vdW-DF3-opt1 run on Ti2Ru in P4/mmm, neutral Ru vacancy, 24-atom cell, Ti-rich (remark: doubtful: it includes the strain energy of another functional's geometry) finished: energy of formation = 1.46 eV
DFT-PBEsol run on Cr3 Ni5 in Cmmm, V_Ni^{×} (site 1 of 3), 32-atom simulation cell, Ni-rich chemical potentials (remark: doubtful) finished: energy of formation = 1.88 eV
BEEF-vdW run on Ca1 Cu2 Mg1 P2 in P-3m1, Ca_i^{×}, 24-atom supercell, referenced to the pure elements finished: energy of formation = 2.08 eV
PET-OMAD-S (machine-learned potential) run on Hf4 Se7 Te1 in P3m1, Te_i^{×}, 36-atom supercell, referenced to the pure elements (remark: doubtful: it includes the strain energy of another functional's geometry) finished: energy of formation = 1.90 eV
r2SCAN+rVV10 run on Ag5 Pt7 in C2/m, V_Pt^{×} (next to 6 Ag and 6 Pt), 36-atom simulation cell, Ag-rich chemical potentials finished: energy of formation = 1.75 eV
DFT-PBEsol run on CrPt2Al in P4/mmm, neutral Pt vacancy, 32-atom cell, from the pure elements finished: energy of formation = 2.65 eV
DFT-r2SCAN run on ScIn6GaN8 in C2/m, neutral In vacancy (site 1 of 3), 32-atom cell, from the pure elements finished: energy of formation = 5.05 eV
DFT-r2SCAN run on C5 Ta3 Ti1 V1 in I4mm, Vac_C^{×} (next to 5 Ta and 1 Ti), 50-atom supercell, referenced to the pure elements finished: energy of formation = 0.69 eV
DFT-HSE06 run on RuPt4NiGe4 in Amm2, neutral Pt vacancy (site 2 of 2), 30-atom cell, from the pure elements (remark: doubtful: it includes the strain energy of another functional's geometry) finished: energy of formation = 1.59 eV
AM05 run on Al4 Si1 Sr2 Zn3 in P-4m2, V_Al^{×} (site 1 of 3), 30-atom supercell, referenced to the pure elements (remark: doubtful: it includes the strain energy of another functional's geometry) finished: energy of formation = 1.94 eV
DFT-PBEsol run on U2W in I4/mmm, neutral U vacancy, 27-atom cell, W-rich finished: energy of formation = 2.55 eV
SevenNet-l3i5 (machine-learned potential) run on Cu2CdSnS3Se in Cm, neutral S vacancy (site 1 of 2), 32-atom cell, from the pure elements finished: energy of formation = 1.41 eV
PET-OMat-S (machine-learned potential) run on Au1 Sn3 Sr2 Zn4 in P-4m2, V_Sr^{×}, 30-atom supercell, referenced to the pure elements finished: energy of formation = 2.50 eV
r2SCAN+D3(BJ) run on Bi2 Pd6 Sb1 Sr3 in P-3m1, Sb_Bi^{×}, 36-atom supercell, referenced to the pure elements (remark: doubtful: it includes the strain energy of another functional's geometry) finished: energy of formation = -0.28 eV
DFT-PBEsol run on Ge1 Mg1 O8 P2 in C2/m, V_Ge^{×}, 48-atom supercell, referenced to the pure elements (remark: doubtful) finished: energy of formation = 10.93 eV
BEEF-vdW run on As3 Ga8 P5 in R3m, Ga_P^{×} (site 2 of 5), 48-atom supercell, referenced to the pure elements (remark: doubtful: it includes the strain energy of another functional's geometry) finished: energy of formation = 2.58 eV
DFT-PBEsol run on MgMnSe2O8 in I-4m2, neutral O vacancy (site 2 of 2), 36-atom cell, from the pure elements finished: energy of formation = 0.58 eV
DFT-r2SCAN run on Al2 As4 Ba2 Mg1 in C2/m, V_Al^{×}, 36-atom supercell, referenced to the pure elements finished: energy of formation = 2.18 eV
DFT-PBEsol run on Mg4Sc5Al in P4/mmm, neutral Sc-on-Al antisite, 40-atom cell, from the pure elements finished: energy of formation = 1.39 eV
vdW-DF2 run on Cd3 O12 Sn3 W1 in R3, O_i^{×}, 38-atom supercell, referenced to the pure elements (remark: doubtful: it includes the strain energy of another functional's geometry) finished: energy of formation = 1.98 eV
DFT-PBEsol run on N1 Zr2 in P-3m1, H_i^{×}, 27-atom simulation cell, N-rich chemical potentials finished: energy of formation = -1.27 eV
PET-OMat-S (machine-learned potential) run on Ge2 Hf3 Si1 Ti3 in P31m, V_Ti^{×}, 27-atom supercell, referenced to the pure elements finished: energy of formation = 2.63 eV
DFT-r2SCAN run on Al3 Ca2 Rh1 in P6_3/mmc, V_Ca^{×}, 36-atom supercell, referenced to the pure elements finished: energy of formation = 2.26 eV
vdW-DF-cx run on Ba2 Cu1 Hg1 O4 in P4/mmm, Hg_Ba^{×}, 32-atom supercell, referenced to the pure elements (remark: doubtful: it includes the strain energy of another functional's geometry) finished: energy of formation = 6.39 eV